Simulation summary

| formula | symmetry | system | method | remark | result |
|---|---|---|---|---|---|
| wolframite-type WMgO4 | - | Lu atom occupying a W lattice site, 1 of 8 replaced | PBEsol | - | total magnetic moment per cell 3 Bohr magnetons; maximum local spin moment 0.608 Bohr magnetons |
| Ga2HgS2Se2 | No. 1 | In atom occupying a Hg lattice site, 1 of 5 replaced | HSE06 | - | theoretical largest gap near EF 1.968 eV; theoretical occupied-unoccupied gap 0.000 eV |
| SrPd3Si | C2/m | Pt substituting for Pd (12-fold site), 1 in 18 | PBEsol | - | DOS within ~0.4 eV of EF 0.382 states/eV per atom |
| GaSc3(111) slab | No. 221 | film thickness 10.0 Å | WC | - | E_vac − EF 3.18 eV |
| NiAs-type TiS | - | In atom occupying a Ti lattice site, 1 of 18 replaced | PBEsol | - | DOS within ~0.4 eV of EF 0.577 states/eV per atom |
| PbY15N16 | No. 229 | - | SCAN | doubtful | maximum local spin moment 0.076 Bohr magnetons |
| Ga5As3Sb2(100) slab | No. 119 | film thickness 6.2 Å | r2SCAN+rVV10+SOC | doubtful: it includes the strain energy of another functional's geometry | E_surf 0.78 J/m2 |
| ScHf2Co4Si4 | C2/m | Nb substituting for Hf, 1 in 6 | r2SCAN+SOC | - | DOS within ~0.4 eV of EF 0.588 states/eV per atom |
| UWO4F4 | - | sheet | HISS | - | ionization potential (IP) 9.93 eV |
| InV2 | No. 139 | - | PBEsol | - | θD from the mean sound velocity 454.3 K |
| RuBa2O2Se2(010) slab | No. 12 | film thickness 8.0 Å | PBEsol | - | E_surf 0.71 J/m2 |
| CuAgAuPd(110) slab | No. 99 | film thickness 8.1 Å | v2-sregTM | doubtful | DOS within ~0.2 eV of EF 0.407 states/eV per atom |
| AsP3 | No. 8 | 2D slab, 1L nanosheet | r2SCAN+rVV10 | doubtful | ionization potential (IP) 6.30 eV |
| Au7AgIn6Sn2 | Pmm2 | neutral In interstitial, 32-atom cell | r²SCAN | - | maximum host-atom displacement 0.801 angstrom |
| LuNa3As2 | No. 12 | - | HSE06 | - | theoretical VBM–CBM gap 1.37 eV |
| Pb3Sn2S4Se | I4mm | - | PBEsol | - | volume per atom 25.4 Å^3/atom |
| MgK2GeS4(100) slab | No. 5 | film thickness 10.6 Å | WC | - | ionization potential (IP) 5.43 eV |
| Ir2Ti2La | No. 139 | neutral vacant La site, 25-atom simulation cell | r²SCAN | - | DOS within ~0.4 eV of EF 0.845 states/eV per atom |
| Bi2Sb2Te3(11-20) slab | No. 166 | film thickness 10.9 Å | r²SCAN | - | E_surf 0.41 J/m2 |
| Hf3ZrS2Se6 | Pm | sheet, 1 layer | rVV10 | - | hole eff. mass (directional harmonic avg.) 0.195 mₑ |
| V3C2(010) slab | No. 63 | film thickness 13.9 Å | r²SCAN | - | E_vac − EF 4.67 eV |
| AlAuS2(101) slab | No. 84 | film thickness 16.7 Å | r²SCAN | - | ionization potential (IP) 6.50 eV |
| Al2Ga3P5 | No. 5 | - | HSE06 | - | minimum nearest-neighbour distance 2.367 angstrom |
| NbTiSe | No. 129 | - | HSE06+D3(BJ) | - | DOS within ~0.2 eV of EF 0.434 states/eV per atom |
| Zr4N4TeSe | C2/m | - | PET-OMAD-S (machine-learned potential) | - | volume per atom 15.7 Å^3/atom |
| Cu2Ba2SO3 | No. 69 | - | HSE12s | doubtful: the cell and its end members may not have kept one structure | mixing energy relative to BaCuO2 and BaCuS2 in the P4/mmm structure 160.7 meV/atom |
| Ga2NiRh3 | No. 164 | - | PBEsol | - | C13 139.3 GPa; C33 362.3 GPa; C44 67.71 GPa; maximum local spin moment 0.469 Bohr magnetons; ν (Hill average) 0.353; isotropic aggregate VP 5.415 km s⁻¹ |
| Au2Nb3 | No. 139 | Mn atom occupying an Au lattice site, 1 of 10 replaced | r²SCAN | doubtful | substitution energy E_sub 0.61 eV |
| VMgO3 | No. 63 | C atom occupying an O lattice site (4-fold site), 1 of 18 replaced | vdW-DF-cx | - | theoretical occupied-unoccupied gap 0.175 eV |
| BaZrO3 | I4/mcm | V substituting for Zr, 1 in 8 | r²SCAN | - | substitution energy E_sub 3.48 eV |
| Y4BiAs2Se | P2/m | Ta substituting for Y (next to 3 As, 2 Bi and 1 Se), 1 in 16 | PBEsol | - | DOS within ~0.4 eV of EF 0.317 states/eV per atom |
| Hg11LiSe6Te6 | No. 1 | middle pair | HSE06 | - | theoretical occupied-unoccupied gap 0.000 eV |